DFT results

[PBEsol] rhombohedral Al₄C₃ (space group R-3m), -1% biaxial strain parallel to (0001): static dielectric constant = 16.7
[PBEsol] ZrSiC₂ (space group P3m1) (remark: doubtful): static dielectric constant = 22.4
[PBEsol] zirconium platinum germanide ZrPtGe (space group F-43m): static dielectric constant = 20.8
[PBEsol] Sr₄TeS₃ (space group Pm-3m): static dielectric constant = 14.3